Computed values

ligand-exchange equilibrium [Y(H<sub>2</sub>O)<sub>8</sub>]³⁺ + SO<sub>4</sub>²⁻ ⇄ [Y(SO<sub>4</sub>)(H<sub>2</sub>O)<sub>7</sub>]⁺ + H<sub>2</sub>O in aqueous medium, ligand, in any protonation state: sulfate / r2SCAN-D4/SMD//B3LYP-D4 with no outer waters (remark: the same calculation in ωB97M-V/SMD missed its lab check; the method's mean absolute error on like measurements is 8.8 log units) / log K for binding at 25 °C: 12.9
SiHCl<sub>2</sub>* -> SiHCl* + Cl* on δ-Ni<sub>2</sub>Si(100) with Ni termination, in the b < a < c setting / RPBE//rev-vdW-DF2 / activation energy from the adsorbed reactant: 0.22 eV
a shorted capacitor of polar (Pca21) ZrO2 (001) between Nb(110) electrodes, 8 cation planes thick, bcc Nb strained to fit the film, abrupt single-domain model, polarization counted from cubic fluorite, planes counted from the interface that the polarization points away from / r2SCAN+rVV10 (remark: not checked against measurements) / average Bader charge of the cations in cation plane 7: 2.66 e / average Bader charge of the cations in cation plane 8: 2.11 e
gaseous InO2⁻, singlet, anion of: indium dioxide / ωB97X-D3(BJ) / zero-point energy E<sub>ZP</sub>: 0.117 eV
amorphous In-Ga-Zn-O (In:Ga:Zn = 1:1:2), Ga atom (bonded to 4 O; 3.67 Å from the defect) at interstitial H (charge -1; as a hydroxyl; nearest metals Zn at 2.5 Å, Zn at 2.5 Å, Zn at 2.6 Å, Ga at 2.7 Å and In at 2.8 Å) / LAK on r2SCAN geometries (remark: such values missed their lab check; a learned potential made the glass; metals trap two of the electrons, and in HSE06 such forms are almost never as stable as charge +1; includes a lasting rearrangement of the glass) / ⁷¹Ga quadrupole coupling constant (C_Q): -16.1 MHz
zinc-blende InAs (F-43m), Ge on As's site, charge -1, no free-carrier scattering, 1e20 defects/cm³ / HSE06 (partly with r2SCAN force constants) + T-matrix and Boltzmann transport (remark: the same calculation in r2SCAN missed its lab check on dopants that give free carriers; the defect's scattering is probably a little low; the change in the bonds probably reaches beyond the atoms calculated) / relative reduction in κ<sub>ph</sub> (300 K): 10 % / 300 K thermal resistivity rise due to defects: 4.1 m K/kW
one HCl molecule on free-standing monolayer h-BN with a triangular nine-atom hole (six B and three N) whose 9 rim atoms each carry one H / rev-vdW-DF2 on r2SCAN+rVV10 geometries (remark: r2SCAN+rVV10 missed its lab check on the few such cases measured; the molecule can also react with the sheet) / E<sub>ads</sub> (physisorption, negative = bound): -0.450 eV
clean TiN(100) slab, Si atom (bonded to 3 Cl, and to N of the surface) of intact adsorbed Si2Cl6, surface coverage 0.86 nm⁻² / PBEsol ΔSCF on r2SCAN+rVV10 geometries (remark: its lab check passed, but had no case like this; partly dissociated, with a bond stretched by over 18%) / E<sub>B</sub>(Si 2p3/2) (E<sub>F</sub> = 0, calibrated to one experimental line): 100.91 eV
BCl<sub>3</sub> adsorbed on the bare (0001) facet of Ti, non-dissociative adsorption, θ = 0.84 nm⁻² / r2SCAN+rVV10 (remark: the slab's magnetism is unchecked; the slab's magnetism is probably much exaggerated; at best metastable, as a reacted form is lower in r2SCAN+rVV10; some Bader basins are ill defined) / net QTAIM charge of the adsorbate: -1.32 e
CH<sub>3</sub>C(CH<sub>2</sub>)(CH<sub>3</sub>)NH<sub>2</sub>* dissociation to CH<sub>3</sub>C(CH<sub>2</sub>)<sub>2</sub>NH<sub>2</sub>* and H* on the Mo/N termination of β-Mo<sub>2</sub>N(001) / optB88-vdW//rev-vdW-DF2 (remark: not checked against measurements) / reaction energy relative to isolated adsorbed species, without coadsorbate interactions: -0.25 eV
the gas-phase ion-pair formation e⁻ + InEtCl → InEt⁺ + Cl⁻ + e⁻ / r2SCAN-D4//ωB97X-D3(BJ) (remark: not checked against measurements) / thermochemical onset at 0 K: 6.35 eV
N_O in amorphous In-Ga-Zn-O (In:Ga:Zn = 4:1:1), fourfold O site in the pristine host, with Zn at 2.02 Å and In at 2.16, 2.16 and 2.39 Å / r2SCAN (remark: a learned potential made the glass; not checked against measurements, and a related check on crystals missed; one site in one model) / (+1/-1) transition level above the valence band: 0.59 eV
bare Si(100), with buckled dimers (p(2×2)), N atom (bonded to 3 C, and to Si of the surface) of intact adsorbed NMe3, coverage 0.85 per nm² / HSE06 ΔSCF on r2SCAN+rVV10 geometries (remark: not checked against measurements) / core-level N 1s binding-energy shift (relative to N bonded to 3 C in gaseous NMe3): 1.62 eV
2H-MoTe2 (P63/mmc), Si on Mo's site / r2SCAN+rVV10 with HSE06 band edges / acceptor ionization energy (0/-1): 0.67 eV / (0/-1) acceptor level below the conduction band: 0.52 eV
hexagonal rhodium monoboride, structure optimized with r2SCAN / LAK + Boltzmann transport with a constant mean free path (remark: not checked against measurements) / orbital magnetoresistance with the field perpendicular to the current (three-axis average, field × mean free path = 100 T nm): 0.44 % / orbital magnetoresistance with the field perpendicular to the current (three-axis average, field × mean free path = 1000 T nm): 29 % / orbital magnetoresistance with field parallel to current (average of three axes, B times mean free path = 100 T nm): 0.19 % / orbital magnetoresistance with field parallel to current (average of three axes, B times mean free path = 1000 T nm): 12 %
gas-phase electron-impact dissociative ionization e + HfCl<sub>3</sub>(NCO) → HfCl<sub>3</sub>⁺ + NCO + 2e / B2GP-PLYP-D3(BJ)//ωB97X-D3(BJ) (remark: not checked against measurements) / thermochemical onset at 0 K: 13.38 eV